The Ba_Rb defect in tetragonal Rb2VF4 in I4/mmm (1 in every 8 substituted) was studied in vdW-DF2 (remark: doubtful: it includes the strain energy of another functional's geometry), where its substitution energy equals 0.4 eV.
The neutral V_Mg defect in rhombohedral Ca2Mg3Zn in R-3m (cell size N_atoms = 24) was studied in PBEsol, where its N(E) within ~0.4 eV of E_F equals 0.671 states/eV per atom.
orthorhombic FePd6Cu2 in Fmmm was studied in PBEsol+DMFT, where its largest long-lived d-shell local moment in the paramagnetic state equals 2.986 μ_B and its highest instantaneous on-site magnetic moment of the d electrons equals 3.095 μ_B.
Within HSE06, the (11-20) trigonal TaMoSi2C4 surface in P3m1 (6.3 Å thick) (remark: doubtful) is found to have a theoretical band-gap energy of 0.2 eV.